Relaxed structures from a DFT study of Ta on Pt's site at the top of the slip by 1/6[11-2] on (111) in Pt (Fm-3m)

They can include metastable forms and reference structures, such as a clean host or a free molecule. Learned potentials proposed many of the starting structures, and made any amorphous part.

A guest at one site (Pt119Ta), relaxed in r2SCAN with the slip held:
120
Lattice="8.3613 -4.8274 0 0 9.6548 0 -0.1672 1.5126 22.8473" pbc="T T T"
Pt 5.573 -1.609 1.087
Pt 1.396 0.805 1.099
Pt 4.179 0.805 1.101
Pt 6.967 0.805 1.088
Pt 0.004 3.216 1.092
Pt 2.787 3.216 1.105
Pt 5.569 3.216 1.093
Pt 1.394 5.632 1.089
Pt 4.18 5.631 1.089
Pt 6.968 5.632 1.087
Pt 0.001 8.047 1.085
Pt 2.787 8.05 1.087
Pt 4.183 -0.801 3.374
Pt 6.978 -0.81 3.351
Pt 0.004 1.605 3.372
Pt 2.788 1.608 3.398
Pt 5.57 1.605 3.376
Pt 1.399 4.023 3.377
Pt 4.175 4.022 3.378
Pt 6.957 4.018 3.35
Pt 0 6.438 3.358
Pt 2.787 6.448 3.351
Pt 5.574 6.436 3.358
Pt 1.392 8.855 3.371
Pt 6.964 -2.408 5.63
Pt 5.574 0.001 5.639
Pt 6.971 2.419 5.632
Pt -0.006 4.831 5.632
Pt 2.787 4.825 5.642
Pt 5.579 4.828 5.634
Pt 1.395 7.236 5.629
Pt 4.18 7.234 5.632
Pt -0.001 9.656 5.633
Pt 2.788 -0.001 5.675
Pt 1.394 2.415 5.676
Pt 4.18 2.413 5.682
Pt 5.553 -1.602 7.905
Pt 6.949 0.823 7.908
Pt -0.028 3.237 7.906
Pt 5.601 3.235 7.914
Pt 1.389 5.61 7.906
Pt 4.187 5.607 7.91
Pt 6.984 5.648 7.902
Pt 2.789 8.01 7.904
Pt 0.021 8.052 7.901
Pt 1.414 0.816 7.97
Pt 4.158 0.819 7.981
Pt 2.789 3.192 7.982
Pt 4.165 -0.783 10.21
Pt 6.962 -0.792 10.203
Pt 0.025 1.624 10.204
Pt 5.541 1.62 10.226
Pt 1.403 3.999 10.215
Pt 4.172 3.986 10.229
Pt 6.982 4.03 10.198
Pt 0.006 6.435 10.191
Pt 2.795 6.425 10.203
Pt 5.574 6.441 10.192
Pt 1.421 8.865 10.201
Ta 2.763 1.597 10.251
Pt 5.393 -1.716 12.54
Pt 8.177 -1.709 12.549
Pt 1.238 0.713 12.502
Pt 4.029 0.712 12.501
Pt 6.804 0.702 12.549
Pt 2.632 3.134 12.503
Pt 8.195 3.118 12.532
Pt 1.21 5.528 12.542
Pt 4.011 5.543 12.55
Pt 6.798 5.537 12.533
Pt 2.609 7.936 12.547
Pt 5.426 3.133 12.563
Pt 8.201 -3.313 14.835
Pt 4.01 -0.904 14.843
Pt 6.797 -0.903 14.847
Pt 2.624 1.514 14.826
Pt 5.404 1.513 14.846
Pt 8.192 1.516 14.85
Pt 1.223 3.925 14.846
Pt 4.012 3.924 14.849
Pt 6.805 3.929 14.846
Pt 2.616 6.338 14.848
Pt 5.408 6.337 14.85
Pt 1.23 8.758 14.835
Pt 6.8 -2.509 17.117
Pt 2.621 -0.098 17.106
Pt 5.403 -0.097 17.111
Pt 8.187 -0.092 17.125
Pt 1.225 2.32 17.109
Pt 4.013 2.317 17.113
Pt 6.803 2.321 17.122
Pt 2.618 4.728 17.116
Pt 5.412 4.731 17.124
Pt 8.2 4.734 17.105
Pt 1.227 7.142 17.117
Pt 4.014 7.136 17.123
Pt 5.406 -1.705 19.387
Pt 8.195 -1.705 19.389
Pt 1.229 0.709 19.38
Pt 4.01 0.708 19.383
Pt 6.796 0.709 19.389
Pt 2.619 3.121 19.391
Pt 5.406 3.122 19.391
Pt 8.196 3.124 19.385
Pt 1.227 5.534 19.393
Pt 4.013 5.532 19.394
Pt 6.805 5.537 19.387
Pt 2.62 7.947 19.385
Pt 8.195 -3.315 21.66
Pt 4.014 -0.901 21.658
Pt 6.801 -0.901 21.661
Pt 2.62 1.512 21.666
Pt 5.406 1.512 21.662
Pt 8.194 1.513 21.662
Pt 1.227 3.927 21.67
Pt 4.013 3.926 21.671
Pt 6.8 3.926 21.661
Pt 2.62 6.339 21.667
Pt 5.407 6.34 21.663
Pt 1.226 8.754 21.656

A guest at one site (Pt119Ta), relaxed in r2SCAN with the slip held:
120
Lattice="8.3613 -4.8274 0 0 9.6548 0 -0.1672 1.5126 22.8473" pbc="T T T"
Pt 5.584 -1.614 1.075
Pt 1.394 0.803 1.118
Pt 4.178 0.801 1.096
Pt 6.968 0.805 1.084
Pt 0.005 3.217 1.098
Pt 2.783 3.217 1.098
Pt 5.564 3.213 1.075
Pt 1.394 5.642 1.075
Pt 4.18 5.633 1.085
Pt 6.97 5.629 1.098
Pt -0.002 8.05 1.096
Pt 2.789 8.05 1.096
Pt 4.184 -0.806 3.363
Pt 6.961 -0.802 3.361
Pt -0.001 1.61 3.398
Pt 2.789 1.61 3.399
Pt 5.579 1.613 3.36
Pt 1.393 4.025 3.365
Pt 4.186 4.026 3.361
Pt 6.965 4.022 3.363
Pt 0 6.431 3.359
Pt 2.786 6.43 3.36
Pt 5.57 6.44 3.361
Pt 1.394 8.848 3.398
Pt 6.937 -2.396 5.636
Pt 5.552 0.018 5.642
Pt 4.211 2.431 5.636
Pt 6.995 2.423 5.64
Pt -0.008 4.802 5.641
Pt 2.794 4.799 5.642
Pt 5.596 4.845 5.641
Pt 1.394 7.206 5.635
Pt 4.154 7.247 5.64
Pt 2.764 0.013 5.689
Pt 1.392 2.388 5.691
Pt 0.025 9.67 5.69
Pt 5.564 -1.603 7.903
Pt 4.143 0.809 7.915
Pt 6.967 0.804 7.892
Pt 0.012 3.186 7.917
Pt 2.772 3.185 7.917
Pt 5.583 3.223 7.901
Pt 1.394 5.621 7.901
Pt 4.181 5.632 7.893
Pt 7.005 5.638 7.915
Pt 0.022 8.074 7.913
Pt 2.765 8.073 7.914
Ta 1.398 0.806 7.967
Pt 4.2 -0.814 10.22
Pt 6.982 -0.812 10.198
Pt -0.001 1.597 10.193
Pt 2.803 1.62 10.193
Pt 5.579 1.596 10.19
Pt 1.395 4.045 10.222
Pt 4.172 4.033 10.193
Pt 6.942 4.007 10.22
Pt -0.008 6.439 10.195
Pt 5.573 6.428 10.194
Pt 2.788 6.452 10.197
Pt 1.382 8.857 10.19
Pt 5.412 -1.706 12.548
Pt 1.222 0.705 12.542
Pt 4.009 0.703 12.547
Pt 6.799 0.712 12.539
Pt 5.402 3.118 12.536
Pt 8.195 3.12 12.547
Pt 4.015 5.531 12.539
Pt 6.799 5.537 12.548
Pt 8.194 -1.692 12.556
Pt 2.613 3.12 12.551
Pt 1.229 5.541 12.55
Pt 2.632 7.943 12.552
Pt 8.195 -3.314 14.846
Pt 6.801 -0.899 14.85
Pt 2.616 1.511 14.846
Pt 5.404 1.513 14.84
Pt 8.194 1.513 14.845
Pt 4.013 3.924 14.843
Pt 6.799 3.926 14.843
Pt 2.622 6.339 14.849
Pt 5.41 6.341 14.844
Pt 1.227 8.752 14.843
Pt 4.015 -0.901 14.853
Pt 1.227 3.928 14.859
Pt 6.802 -2.51 17.118
Pt 2.618 -0.096 17.114
Pt 5.407 -0.097 17.114
Pt 8.194 -0.094 17.12
Pt 1.226 2.318 17.121
Pt 4.011 2.317 17.115
Pt 6.798 2.316 17.109
Pt 2.621 4.732 17.119
Pt 5.408 4.729 17.111
Pt 8.194 4.731 17.112
Pt 1.226 7.145 17.114
Pt 4.016 7.142 17.114
Pt 5.407 -1.706 19.386
Pt 8.193 -1.706 19.395
Pt 1.226 0.708 19.39
Pt 4.013 0.708 19.385
Pt 6.8 0.709 19.384
Pt 2.62 3.122 19.394
Pt 5.408 3.121 19.383
Pt 8.194 3.121 19.381
Pt 1.227 5.535 19.389
Pt 4.015 5.536 19.384
Pt 6.801 5.535 19.386
Pt 2.619 7.949 19.382
Pt 8.195 -3.314 21.67
Pt 4.012 -0.901 21.657
Pt 6.803 -0.902 21.662
Pt 2.619 1.513 21.669
Pt 5.407 1.513 21.657
Pt 8.194 1.512 21.658
Pt 1.227 3.924 21.672
Pt 4.011 3.925 21.661
Pt 6.802 3.927 21.656
Pt 2.62 6.339 21.659
Pt 5.407 6.341 21.659
Pt 1.226 8.757 21.659

A guest at one site (Pt119Ta), relaxed in r2SCAN with the slip held:
120
Lattice="8.3613 -4.8274 0 0 9.6548 0 -0.1672 1.5126 22.8473" pbc="T T T"
Pt 5.57 -1.607 1.087
Pt 1.393 0.801 1.113
Pt 4.188 0.801 1.084
Pt 6.964 0.807 1.086
Pt -0.001 3.219 1.114
Pt 2.789 3.219 1.115
Pt 5.578 3.221 1.087
Pt 1.394 5.64 1.086
Pt 4.184 5.635 1.087
Pt 6.96 5.628 1.085
Pt -0.001 8.041 1.085
Pt 2.788 8.041 1.085
Pt 4.16 -0.799 3.372
Pt 6.94 -0.789 3.362
Pt 0.02 1.62 3.402
Pt 2.768 1.62 3.402
Pt 5.558 1.624 3.372
Pt 1.394 4.001 3.404
Pt 4.208 4.039 3.363
Pt 6.988 4.029 3.373
Pt -0.006 6.416 3.373
Pt 2.793 6.416 3.373
Pt 5.59 6.452 3.373
Pt 1.393 8.817 3.361
Pt 7.004 -2.413 5.641
Pt 2.769 0.03 5.64
Pt 5.574 0 5.64
Pt 4.145 2.414 5.641
Pt 6.967 2.413 5.641
Pt 0.017 4.797 5.642
Pt 2.77 4.797 5.643
Pt 5.574 4.828 5.642
Pt 1.393 7.24 5.641
Pt 4.181 7.242 5.642
Pt 0.018 9.684 5.641
Ta 1.394 2.414 5.65
Pt 5.59 -1.623 7.905
Pt 1.396 0.825 7.878
Pt 4.208 0.788 7.916
Pt 6.987 0.8 7.906
Pt 0.02 3.21 7.881
Pt 2.768 3.207 7.883
Pt 5.558 3.204 7.906
Pt 4.159 5.627 7.908
Pt 6.941 5.617 7.916
Pt 1.393 5.664 7.918
Pt -0.006 8.065 7.906
Pt 2.793 8.064 7.905
Pt 4.166 -0.808 10.216
Pt 6.943 -0.797 10.219
Pt 0.002 1.611 10.186
Pt 2.789 1.612 10.188
Pt 5.571 1.614 10.218
Pt 1.397 4.025 10.191
Pt 4.211 4.04 10.219
Pt 6.979 4.021 10.215
Pt -0.008 6.426 10.219
Pt 2.789 6.431 10.219
Pt 5.579 6.446 10.216
Pt 1.387 8.826 10.218
Pt 8.193 -1.706 12.537
Pt 1.228 0.707 12.535
Pt 4.01 0.712 12.542
Pt 2.618 3.119 12.535
Pt 1.226 5.53 12.549
Pt 6.804 5.539 12.544
Pt 5.404 -1.703 12.555
Pt 6.799 0.713 12.561
Pt 5.407 3.125 12.556
Pt 8.195 3.119 12.556
Pt 4.014 5.534 12.559
Pt 2.624 7.945 12.56
Pt 8.195 -3.315 14.841
Pt 4.018 -0.9 14.849
Pt 6.807 -0.904 14.849
Pt 2.619 1.512 14.841
Pt 5.407 1.51 14.85
Pt 1.226 3.926 14.847
Pt 4.007 3.924 14.849
Pt 6.797 3.927 14.847
Pt 5.407 6.338 14.849
Pt 1.226 8.758 14.846
Pt 8.196 1.515 14.854
Pt 2.618 6.342 14.854
Pt 6.802 -2.511 17.114
Pt 2.62 -0.096 17.11
Pt 5.408 -0.098 17.114
Pt 8.194 -0.096 17.121
Pt 1.226 2.318 17.114
Pt 4.012 2.316 17.113
Pt 6.8 2.317 17.115
Pt 2.619 4.731 17.12
Pt 5.406 4.73 17.114
Pt 8.194 4.731 17.11
Pt 1.226 7.146 17.117
Pt 4.014 7.144 17.116
Pt 5.408 -1.705 19.383
Pt 8.195 -1.705 19.392
Pt 1.226 0.713 19.382
Pt 4.012 0.708 19.381
Pt 6.802 0.706 19.386
Pt 2.619 3.122 19.392
Pt 5.406 3.122 19.383
Pt 8.194 3.121 19.383
Pt 1.226 5.534 19.393
Pt 4.012 5.534 19.387
Pt 6.802 5.535 19.381
Pt 2.62 7.949 19.383
Pt 5.417 1.506 21.646
Pt 5.397 6.334 21.646
Pt 1.226 8.766 21.645
Pt 8.191 -3.311 21.665
Pt 4.013 -0.901 21.656
Pt 6.803 -0.905 21.666
Pt 2.623 1.516 21.664
Pt 8.199 1.513 21.667
Pt 1.226 3.925 21.682
Pt 4.011 3.923 21.666
Pt 6.801 3.927 21.656
Pt 2.615 6.34 21.667

A guest at one site (Pt119Ta), relaxed in r2SCAN with the slip held:
120
Lattice="8.3613 -4.8274 0 0 9.6548 0 -0.1672 1.5126 22.8473" pbc="T T T"
Pt 5.554 -1.604 1.096
Pt 8.334 -1.593 1.086
Pt 1.412 0.816 1.126
Pt 4.162 0.816 1.125
Pt 6.953 0.819 1.096
Pt 2.787 3.198 1.127
Pt 5.602 3.235 1.086
Pt 1.387 5.612 1.098
Pt 4.186 5.612 1.098
Pt 6.983 5.647 1.097
Pt 2.787 8.012 1.085
Pt 0.02 8.051 1.097
Pt 4.165 -0.776 3.367
Pt 6.969 -0.805 3.369
Pt 0.035 1.609 3.368
Ta 2.787 1.608 3.364
Pt 5.539 1.609 3.367
Pt 1.412 3.994 3.37
Pt 4.162 3.994 3.369
Pt 6.966 4.023 3.369
Pt -0.001 6.437 3.37
Pt 2.787 6.438 3.371
Pt 5.576 6.437 3.37
Pt 1.41 8.879 3.367
Pt 6.986 -2.429 5.639
Pt 2.787 0.022 5.604
Pt 5.603 -0.016 5.648
Pt 1.414 2.401 5.605
Pt 4.16 2.402 5.605
Pt 6.95 2.398 5.638
Pt 0.022 4.822 5.639
Pt 5.552 4.822 5.639
Pt 1.387 7.263 5.638
Pt 4.187 7.264 5.638
Pt -0.029 9.638 5.648
Pt 2.787 4.861 5.65
Pt 5.581 -1.612 7.916
Pt 1.391 0.803 7.888
Pt 4.184 0.803 7.888
Pt 6.973 0.801 7.917
Pt -0.002 3.221 7.919
Pt 2.787 3.222 7.89
Pt 5.576 3.22 7.918
Pt 1.394 5.639 7.919
Pt 4.18 5.639 7.918
Pt 6.962 5.628 7.917
Pt -0.007 8.042 7.916
Pt 2.787 8.041 7.917
Pt 4.171 -0.807 10.206
Pt 6.948 -0.794 10.229
Pt 0.003 1.617 10.207
Pt 2.787 1.61 10.189
Pt 5.572 1.618 10.207
Pt 1.386 4.017 10.21
Pt 4.189 4.018 10.21
Pt 6.987 4.033 10.228
Pt 0.001 6.435 10.216
Pt 2.787 6.415 10.23
Pt 5.574 6.436 10.215
Pt 1.401 8.847 10.205
Pt 5.407 -1.704 12.548
Pt 1.227 0.708 12.54
Pt 4.014 0.709 12.539
Pt 2.621 3.12 12.545
Pt 2.62 7.949 12.55
Pt 8.196 -1.707 12.552
Pt 6.8 0.71 12.552
Pt 5.406 3.122 12.552
Pt 8.194 3.122 12.55
Pt 1.226 5.534 12.554
Pt 4.013 5.533 12.556
Pt 6.799 5.538 12.552
Pt 8.196 -3.316 14.847
Pt 4.014 -0.9 14.843
Pt 6.803 -0.902 14.846
Pt 2.62 1.512 14.846
Pt 5.405 1.511 14.846
Pt 8.194 1.514 14.847
Pt 6.798 3.926 14.847
Pt 5.407 6.34 14.847
Pt 1.226 8.755 14.843
Pt 1.227 3.926 14.852
Pt 4.012 3.926 14.852
Pt 2.619 6.341 14.85
Pt 6.801 -2.51 17.111
Pt 2.62 -0.091 17.11
Pt 5.406 -0.097 17.109
Pt 8.197 -0.098 17.114
Pt 1.227 2.318 17.12
Pt 4.013 2.318 17.12
Pt 6.8 2.317 17.111
Pt 2.62 4.729 17.12
Pt 5.404 4.729 17.114
Pt 8.195 4.73 17.11
Pt 1.226 7.145 17.111
Pt 4.014 7.144 17.111
Pt 5.406 -1.706 19.381
Pt 8.196 -1.709 19.39
Pt 1.224 0.713 19.389
Pt 4.016 0.712 19.389
Pt 6.81 0.702 19.37
Pt 2.62 3.122 19.406
Pt 5.405 3.118 19.39
Pt 8.194 3.122 19.381
Pt 1.231 5.535 19.391
Pt 4.009 5.535 19.391
Pt 6.791 5.529 19.37
Pt 2.62 7.961 19.369
Pt 8.188 -3.318 21.655
Pt 4.014 -0.906 21.656
Pt 6.797 -0.898 21.657
Pt 2.62 1.509 21.683
Pt 5.414 1.509 21.655
Pt 8.19 1.516 21.657
Pt 1.225 3.927 21.684
Pt 4.015 3.927 21.684
Pt 6.804 3.929 21.657
Pt 2.62 6.347 21.656
Pt 5.411 6.344 21.657
Pt 1.225 8.749 21.656

A guest at one site (Pt119Ta), relaxed in r2SCAN with the slip held:
120
Lattice="8.3613 -4.8274 0 0 9.6548 0 -0.1672 1.5126 22.8473" pbc="T T T"
Pt 5.575 -1.61 1.093
Ta 1.394 0.807 1.091
Pt 4.145 0.804 1.092
Pt 6.967 0.805 1.093
Pt 0.017 3.189 1.095
Pt 2.77 3.189 1.094
Pt 5.574 3.218 1.093
Pt 1.394 5.632 1.094
Pt 4.181 5.632 1.094
Pt 7.003 5.631 1.093
Pt 0.017 8.075 1.091
Pt 2.769 8.075 1.091
Pt 0.019 1.597 3.333
Pt 2.768 1.597 3.333
Pt 1.393 8.871 3.332
Pt 4.208 -0.821 3.376
Pt 6.989 -0.81 3.365
Pt 5.558 1.595 3.364
Pt 4.16 4.018 3.365
Pt 6.94 4.006 3.376
Pt 1.394 4.055 3.377
Pt 5.591 6.422 3.365
Pt -0.006 6.457 3.365
Pt 2.794 6.458 3.365
Pt 6.964 -2.41 5.649
Pt 2.788 -0.001 5.62
Pt 5.578 -0.002 5.647
Pt 1.393 2.416 5.622
Pt 4.185 2.417 5.648
Pt 6.962 2.411 5.648
Pt 0 4.833 5.649
Pt 2.788 4.833 5.649
Pt 5.57 4.825 5.648
Pt 1.394 7.234 5.648
Pt 4.187 7.238 5.648
Pt -0.001 9.653 5.621
Pt 5.563 -1.603 7.927
Pt 1.394 0.805 7.894
Pt 4.178 0.809 7.907
Pt 6.967 0.804 7.916
Pt -0.003 3.214 7.91
Pt 2.79 3.215 7.909
Pt 5.585 3.225 7.926
Pt 1.393 5.62 7.927
Pt 4.181 5.632 7.916
Pt 6.971 5.636 7.908
Pt 0.005 8.045 7.906
Pt 2.782 8.045 7.906
Pt 4.177 -0.802 10.211
Pt 6.966 -0.806 10.216
Pt 0 1.609 10.209
Pt 2.788 1.611 10.207
Pt 5.576 1.609 10.212
Pt 1.395 4.02 10.216
Pt 4.182 4.023 10.215
Pt 6.97 4.023 10.211
Pt 0.001 6.435 10.213
Pt 2.785 6.435 10.212
Pt 5.573 6.437 10.213
Pt 1.393 8.853 10.205
Pt 5.408 -1.706 12.547
Pt 1.226 0.706 12.549
Pt 4.014 0.707 12.544
Pt 6.802 0.709 12.548
Pt 5.406 3.122 12.547
Pt 8.194 3.123 12.544
Pt 4.013 5.536 12.548
Pt 6.799 5.535 12.546
Pt 2.62 7.95 12.542
Pt 8.195 -1.706 12.552
Pt 2.619 3.121 12.551
Pt 1.227 5.536 12.551
Pt 4.013 -0.901 14.841
Pt 6.805 -0.903 14.845
Pt 5.405 1.513 14.842
Pt 8.193 1.513 14.843
Pt 4.008 3.924 14.844
Pt 6.801 3.926 14.842
Pt 2.621 6.341 14.843
Pt 5.409 6.34 14.843
Pt 1.227 8.758 14.843
Pt 8.196 -3.315 14.851
Pt 2.618 1.512 14.851
Pt 1.226 3.925 14.853
Pt 6.803 -2.514 17.118
Pt 2.622 -0.092 17.117
Pt 5.417 -0.104 17.098
Pt 8.198 -0.096 17.118
Pt 1.226 2.318 17.133
Pt 4.012 2.313 17.117
Pt 6.8 2.317 17.108
Pt 2.616 4.731 17.118
Pt 5.397 4.724 17.098
Pt 8.192 4.735 17.117
Pt 4.013 7.144 17.108
Pt 1.226 7.157 17.097
Pt 5.403 -1.704 19.381
Pt 8.192 -1.704 19.409
Pt 1.226 0.706 19.408
Pt 4.02 0.705 19.379
Pt 6.796 0.711 19.381
Pt 2.622 3.123 19.408
Pt 5.411 3.124 19.381
Pt 8.194 3.117 19.38
Pt 1.226 5.542 19.38
Pt 4.018 5.538 19.38
Pt 6.794 5.532 19.38
Pt 2.62 7.944 19.38
Pt 3.994 -0.895 21.667
Pt 6.774 -0.885 21.657
Pt -0.149 1.523 21.698
Pt 2.601 1.523 21.698
Pt 5.392 1.528 21.667
Pt 8.188 1.492 21.667
Pt 1.226 3.904 21.699
Pt 4.04 3.943 21.656
Pt 6.82 3.932 21.667
Pt 2.626 6.32 21.667
Pt 5.422 6.355 21.667
Pt 1.226 8.721 21.656
